crystal  symmetry  system  functional  remark  result
TiPd4 intermetallic  I4/m, tetragonal  (001) slab, 7.7 Å thick layer  LDA  doubtful: it includes the strain energy of another functional's geometry  surface energy γ 2.24 J/m^2
CdGa4P4Se  Cm, monoclinic  -  HSE06  -  computed energy band gap 2.14 eV
Mg3Ir2RhIn3  P-62m  (10-10) surface, 6.6 Å film  HSE06  doubtful: the k-mesh, or the interpolation on it, may be too coarse  workfunction 4.13 eV
NbSe2Cl2  P-1  sheet, 1 layer  rVV10  -  computed energy band gap 1.05 eV
Ni7Li4Cu  Pm  -  HSE06  doubtful: it includes the strain energy of another functional's geometry  ΔE_mix vs. Pmm2 Ni7Cu5 and Pmm2 Ni7Li5 -14.78 meV/atom
Ta3Nb2C2N3  P3m1, trigonal  -  r²SCAN+SOC  -  DOS within ~0.4 eV of EF 0.432 states/eV per atom
RhPtGe  F-43m  (110) surface, 10.1 Å film  r²SCAN+SOC  -  DOS within ~0.2 eV of EF 0.450 states/eV per atom
AgHgPS4  Pc, monoclinic  V_P× defect, 28-site supercell, all Δμ = 0 relative to the elemental phases  MACE-MPA-0 (machine-learned potential)  -  ΔEf 2.22 eV
lanthanum titanium niobium oxide (LaTiNbO6)  C2, monoclinic  F_O defect (site 2 of 6), on 1 of 24 sublattice sites  PBEsol  -  computed largest spacing between adjacent energy levels near the Fermi level 3.092 eV; computed electronic gap between occupied and empty levels 0.247 eV
Y2Sc3GaN6  C2/m  neutral O interstitial, 36-atom cell, from the pure elements  r²SCAN+D3(BJ)  doubtful: it includes the strain energy of another functional's geometry  ΔEf -0.81 eV
Ge5Si  P31m, trigonal  Al_Si defect, on 1 of 6 sublattice sites  r2SCAN  -  computed electronic gap between occupied and empty levels 0.000 eV
tantalum ruthenium germanide (TaRuGe)  P-6m2, hexagonal  -  PET-OMAD-S (machine-learned potential)  -  E_form -0.37 eV per atom